When the elementary step CH3CH2I* → CH3CHI* + H* on PF3-covered Rh(111) with 3.0 preadsorbed PF3 per nm² (1.01 nm² cell) is calculated with harmonic transition-state theory on r2SCAN+rVV10//rev-vdW-DF2 (remark: the same calculation in rev-vdW-DF2 missed its lab check on clean surfaces' barriers; the barrier may be too high, as the path starts above the reactants' lowest state; only an estimate, as no saddle converged; the slab's lower magnetic state isn't used; may be too fast, as any rise to the separated fragments isn't counted; a reactant or product has no intact minimum; further bonds break past the saddle), the log10 k_f(200 °C) in s⁻¹ is 5.9, the log10 k_f(300 °C) in s⁻¹ is 7.0 and the log10 k_f(400 °C) in s⁻¹ is 7.9.
We ran harmonic transition-state theory on optB88-vdW//rev-vdW-DF2 on the reaction Ru(EtCp)2* → Ru(EtCp)* + (EtCp)* on Ru(10-15) precovered with 5.9 NH per nm² (1.69 nm² cell) (remark: the same calculation in rev-vdW-DF2 missed its lab check on clean surfaces' barriers; the layer rearranges into a higher form than its reference, and a lower one may exist; an adsorbate's ring lies on the surface, and has nearly left its metal; an adsorbed state may be short-lived; the barrier may be too high, as the path starts above the reactants' lowest state; the search may have missed a lower arrangement of the layer; may be too fast, as any rise to the separated fragments isn't counted) and found that its log10 k_f(200 °C) in s⁻¹ is 9.0, its log10 k_f(300 °C) in s⁻¹ is 9.6 and its log10 k_f(400 °C) in s⁻¹ is 10.0.
When the reaction CH3CH2I* → CH2CH2I* + H* on Ir(111) precovered with 2.5 Me-amd per nm² (1.61 nm² cell, Me-amd: N,N'-dimethylacetamidinate) is calculated with harmonic transition-state theory on RPBE//rev-vdW-DF2 (remark: the reactant is unbound in this method, so this means little), the log10 k_f(200 °C) in s⁻¹ is 3.7, the log10 k_f(300 °C) in s⁻¹ is 5.2 and the log10 k_f(400 °C) in s⁻¹ is 6.3.
We ran harmonic transition-state theory on optB88-vdW//rev-vdW-DF2 on the reaction MoCp2Cl2* → Mo(cyclo[CCHCHCHCH])CpCl2* + H* on Mo(110) precovered with 9.1 CO per nm² (1.75 nm² cell) (remark: the same calculation in rev-vdW-DF2 missed its lab check on clean surfaces' barriers; an adsorbed state may be short-lived; may be too fast, as any rise to the separated fragments isn't counted) and found that its log10 k_f(200 °C) in s⁻¹ is 0.1, its log10 k_f(300 °C) in s⁻¹ is 2.2 and its log10 k_f(400 °C) in s⁻¹ is 3.8.